| formula | space group | method | remark | magnetic moment [μ_B/atom] |
|---|---|---|---|---|
| neodymium cobalt gallium hydride NdCoGaH | No. 129 | r2SCAN | 4f moments left out | 0.00 |
| Mg15CrSi8O32 | C2/m | r2SCAN0 | the magnetic order is undecided | 0.07 |
| Zr$_6$C$_2$N | No. 164 | r2SCAN | - | 0.00 |
| calcium copper silicide CaCu$_6$Si$_2$ | No. 123 | r2SCAN | - | 0.00 |
| lead yttrium fluoride PbYF$_5$ | No. 15 | r2SCAN | - | 0.00 |
| potassium copper thorium telluride K$_2$Cu$_2$ThTe$_4$ | No. 12 | r2SCAN | - | 0.00 |
| Ag16Sn7RuTe8S16 | P1 | r2SCAN+rVV10 | - | 0.00 |
| lanthanum indium oxide La$_3$In$_5$O$_{12}$ | No. 230 | HSE06 | - | 0.00 |
| nickel boride Ni$_2$B | No. 140 | r2SCAN+rVV10 | - | 0.00 |
| lithium nickel silicide LiNi$_5$Si$_3$ | No. 193 | r2SCAN | - | 0.00 |
| Sr-Mg-Pd compound SrMg$_{11}$Pd | No. 12 | r2SCAN | - | 0.00 |
| Ta-Au compound Ta$_2$Au | No. 136 | r2SCAN | - | 0.00 |
| sodium rhodium antimonide Na$_2$Rh$_{12}$Sb$_7$ | No. 174 | r2SCAN | - | 0.00 |
| Tl4Nb4O13 | Pmma | r2SCAN | - | 0.00 |
| Li-Ag compound Li$_9$Ag$_4$ | No. 42 | r2SCAN | - | 0.00 |
| Dy2PbTe | I41/amd | r2SCAN+rVV10 | 4f moments left out | 0.00 |
| lapieite (NiCuSbS$_3$) | - | r2SCAN | - | 0.00 |
| Hf3Tc2Pt | P4/mmm | r2SCAN | - | 0.00 |
| AlCu$_{4}$Dy | P-6m2 | r2SCAN | 4f moments left out | 0.00 |
| Th2Cu7Ga3 | P2/m | r2SCAN | - | 0.00 |
| Sc2Co3Si5 | C2/c | r2SCAN | the magnetic order is undecided | 0.05 |
| magnesium nickel silicide Mg$_3$Ni$_2$Si$_2$ | No. 71 | r2SCAN | - | 0.00 |
| Sr-Mg-Zn compound SrMg$_6$Zn$_2$ | No. 123 | r2SCAN+rVV10 | - | 0.00 |
| MgCd2MnTe4 | Pmm2 | r2SCAN | - | 0.00 |
| Pr2(CN2)NBr | Cmmm | HSE06 | 4f moments left out | 0.00 |
| AgGe32Si31 | P-43m | r2SCAN | - | 0.00 |
| scandium chromium fluoride Sc$_2$CrF$_9$ | No. 164 | r2SCAN | - | 0.00 |
| K$_2$B$_2$S$_7$ | No. 15 | r2SCAN+rVV10 | - | 0.00 |
| hafnium tantalum selenide HfTaSe | No. 129 | rVV10 | - | 0.00 |
| scandium iron silicide Sc$_2$FeSi$_2$ | No. 12 | r2SCAN+rVV10 | - | 0.00 |
| TlC$_4$N$_4$H$_2$ | No. 15 | r2SCAN | - | 0.00 |
| In8TcAs7S32 | I-4 | r2SCAN | the magnetic order is undecided | 0.04 |